| formula | space group | system | functional | remark | result |
|---|---|---|---|---|---|
| orthorhombic K5AlO4 | Pca21, No. 29 | - | DFT (r2SCAN) | - | formation energy per atom -1.84 eV/atom |
| tetragonal Ba2SnSbO6 | P4/mmm, No. 123 | (001) face | r²SCAN+rVV10 | - | work function Φ 4.88 eV |
| orthorhombic Sr3Pd2S | Cmmm, No. 65 | - | DFT (r2SCAN) | - | computed Eg 0.00 eV |
| triclinic Ti5V2O13 | P-1, No. 2 | temperature: 300 | r²SCAN+U | without scattering by spins | phonon thermal conductivity κph in the direction where it is highest, from the Boltzmann equation with r2SCAN+U at room temperature 5.43 W/(m·K); average lattice thermal conductivity of the isotopically pure crystal at room temperature (BTE, r2SCAN+U) 4.70 W/(m·K); a-axis lattice thermal conductivity κ_lat at room temperature (r2SCAN+U, phonon BTE) 4.90 W/(m·K); b-axis κL at room temperature from the phonon BTE with r2SCAN+U 4.89 W/(m·K); phonon thermal conductivity in the c direction at room temperature from the BTE with r2SCAN+U force constants 4.09 W/(m·K) |
| trigonal Ti4Ge2N7 | P-3m1, No. 164 | - | DFT (r2SCAN) | - | bulk modulus B 123 GPa |
| rhombohedral BiSb2Te | R3m, No. 160 | - | r²SCAN+rVV10 | - | G-modulus 11 GPa; modulus of elasticity 31 GPa |
| ZnSi2B12 | Pnma | - | DFT (r2SCAN) | - | computed Eg 1.63 eV |
| hexagonal Li2MgB3 | P63/mmc, No. 194 | (10-10) face | r²SCAN+rVV10 | - | specific surface energy 1.00 J/m² |
| orthorhombic ordered Mg0.5Zn0.5O | Pna21, No. 33 | temperature: 300 | Boltzmann equation in r²SCAN | - | r2SCAN BTE lattice thermal conductivity at room temperature, averaged over x, y and z 25.66 W/(m·K); lattice thermal conductivity along the least conductive direction at room temperature (r2SCAN) 24.1 W/(m·K); κph anisotropy ratio (max/min, 300 K, r2SCAN-BTE) 1.19; mean relative phonon linewidth at room temperature (BTE, r2SCAN) 0.86 %; fraction of the phonon thermal conductivity carried by interband tunneling at room temperature (r2SCAN BTE) 0.99 % |
| cubic KBaInWO6 | F-43m, No. 216 | - | hybrid DFT (HSE06) | - | computed Eg 4.57 eV |
| tetragonal copper(II) aluminate (CuAl2O4) | I41/amd, No. 141 | - | r²SCAN+U | without scattering by spins | a-axis lattice thermal conductivity κ_lat at room temperature (r2SCAN+U, phonon BTE) 5.99 W/(m·K); b-axis κL at room temperature from the phonon BTE with r2SCAN+U 5.99 W/(m·K); phonon thermal conductivity in the c direction at room temperature from the BTE with r2SCAN+U force constants 6.78 W/(m·K); phonon thermal conductivity κph in the direction where it is highest, from the Boltzmann equation with r2SCAN+U at room temperature 6.78 W/(m·K); average lattice thermal conductivity of the isotopically pure crystal at room temperature (BTE, r2SCAN+U) 6.27 W/(m·K) |
| orthorhombic GaAlO3 | Pnma, No. 62 | temperature: 300 | Boltzmann equation in the hybrid HSE06 | - | orientationally averaged κph at room temperature from the BTE with HSE06 force constants 23.19 W/(m·K); lowest principal lattice thermal conductivity κ_lat at room temperature with the HSE06 hybrid functional 15.7 W/(m·K); lattice thermal conductivity anisotropy ratio κ_max/κ_min at room temperature (BTE, HSE06) 2.15; average phonon linewidth as a percentage of frequency at room temperature from a BTE calculation at the HSE06 level 0.96 %; fractional contribution of the wave-like channel to κph at room temperature (BTE, HSE06 force constants) 1.58 % |